Computed values

With r2SCAN+rVV10 and r2SCAN, we obtain for ordered AgGa0.5Al0.5Se2 (space group #82) (remark: signs depend on the cell's orientation) an e14 coefficient of 0.33 C/m2, an e15 coefficient of 0.00 C/m2, an e31 coefficient of 0.01 C/m2 and an e36 coefficient of 0.08 C/m2.